{"compound": "GeSi2N4", "space_group": "I-42d", "system": "C substituting for N, 1 in 16", "method": "DFT-PBE", "a-axis lattice constant [Å]": 6.609, "c lattice constant [Å]": 6.707, "average distance from the dopant site to its 3 nearest neighbors [Å]": 1.860, "change in average atomic volume [%]": 1.161}
{"compound": "Nb2CN", "space_group": "P-6m2, no. 187", "system": "(11-20) face, film 8.9 angstroms in thickness", "method": "DFT-PBE", "calculated band-gap energy [eV]": 0.00}
{"compound": "Si2CGe", "space_group": "P3m1, no. 156", "system": "Ga on the Si site (next to 4 C), 6.25% Ga-doped", "method": "DFT-r2SCAN", "a-axis lattice constant [Å]": 3.458, "c lattice constant [Å]": 11.81, "average distance from the dopant site to its 4 nearest neighbors [Å]": 2.152, "change in average atomic volume [%]": 0.258}
{"compound": "SnZnSb2", "system": "(110) thin film, approx. thickness 9 Å, P instead of the outermost Sb", "method": "DFT-PBEsol", "E_vac − E_CBM [eV]": 4.60}
{"compound": "Ag7Ca2", "space_group": "Cmcm, no. 63", "method": "SCAN", "DOS within ~0.4 eV of E_F [states/eV per atom]": 0.367}
{"compound": "zircon-type BTaO4", "system": "(110) face, film 4.4 angstroms in thickness", "method": "DFT-PBEsol", "E_vac − E_CBM [eV]": 4.98}
{"compound": "AgCo3", "space_group": "Pmmn, no. 59", "system": "(100) face, film 8.2 angstroms in thickness", "method": "EAM (force field)", "surface energy σ [J/m²]": 1.51}
{"compound": "NbSi2", "space_group": "P3_212, no. 153", "system": "neutral Si vacancy, in the silicon-rich limit, using a cell of 27 atoms", "method": "SevenNet-l3i5 (machine-learned potential)", "formation energy E_f [eV]": 1.82}
{"compound": "Si4CGe3", "space_group": "Amm2", "method": "TPSS", "DOS within ~0.4 eV of E_F [states/eV per atom]": 0.140}
{"compound": "InSbSeTe2", "space_group": "R3m", "system": "sheet, 1 layer", "method": "LDA+SOC", "remark": "doubtful: the gap is so narrow that the bands may be crossed or inverted", "calculated band-gap energy [eV]": 0.11}
{"compound": "PdIrGe", "space_group": "P4/nmm, no. 129", "system": "(100) face, film 5.8 angstroms in thickness", "method": "DFT-r2SCAN", "work function φ [eV]": 4.93}
{"compound": "CdPbSTe", "space_group": "R3m, no. 160", "system": "(11-20) face, film 4.3 angstroms in thickness", "method": "HSE06@PBE", "VBM depth below vacuum [eV]": 5.74}